3C-SiC (space group F-43m) was studied in r2SCAN, where its energy relative to the P3m1 structure equals -0.18 meV/atom.